tetragonal Mo₅W (P4/mmm), constrained to the Ta₅W lattice; hybrid DFT (HSE06); density of states within about 0.2 eV of the Fermi level: 0.478 states/eV per atom
YAlN2 (P3m1), -1.5% biaxial strain in the (10-10) plane; SCAN; calculated smallest direct gap: 2.852 eV